Within Eliashberg theory (on r²SCAN's linear response, with PBEsol's spin-orbit correction), PbSc2S [#166] is found to have a clean-limit coherence length (r2SCAN, with any SOC correction) of 32 nm, a λ⟨ω²⟩ (r2SCAN, with any SOC correction) of 342 meV² and a logarithmic average phonon frequency ω_log in r2SCAN, including any spin-orbit correction of 11.6 meV.
Within Eliashberg theory (on r²SCAN's linear response, with PBEsol's spin-orbit correction), SnTi3O [#63] is found to have a clean-limit coherence length (r2SCAN, with any SOC correction) of 28 nm, a λ⟨ω²⟩ (r2SCAN, with any SOC correction) of 458 meV² and an electron-phonon-coupling-weighted log-average phonon energy of 17.3 meV.
In3SbSe2 [#139] was studied in Eliashberg theory (on r²SCAN's linear response, with PBEsol's spin-orbit correction), where its clean-limit coherence length (r2SCAN, with any SOC correction) equals 221 nm, its λ⟨ω²⟩ (r2SCAN, with any SOC correction) equals 88 meV² and its logarithmic average phonon frequency ω_log in r2SCAN, including any spin-orbit correction equals 9.5 meV.
Within Eliashberg theory (on r²SCAN's linear response, with PBEsol's spin-orbit correction), SnMg [#123] is found to have a clean-limit coherence length (r2SCAN, with any SOC correction) of 239 nm, a twice the first moment of the Eliashberg function α²F(ω) of 106.1 meV² and a logarithmic average phonon frequency ω_log in r2SCAN, including any spin-orbit correction of 7.9 meV.